As₃HgLiO₆ (R3) | PBEsol | elastic Debye temperature θD 201.8 K
CdHg₃SeTe₄Zn (Cm), ε_biax = +2.4% in the (010) plane | PBE | longest Se bond length in the first coordination shell 2.779 angstrom | εzz (z normal to the (010) plane) -1.832 %